Calculated properties

Formula, Symmetry, Method, Result
Ba2Au3GaAl4, P-4m2, r2SCAN, ρλ along the worst axis 46.5 ×10⁻¹⁶ Ω m²
HfRh4, I4/m, r2SCAN, ρλ along the worst axis 13.7 ×10⁻¹⁶ Ω m²
BaIn2Sn8, C2/m, r2SCAN, ρλ along the worst axis 38.0 ×10⁻¹⁶ Ω m²
Y4Mg5In, C2/m, r2SCAN, ρλ along the worst axis 26.6 ×10⁻¹⁶ Ω m²; current spin polarization 2 %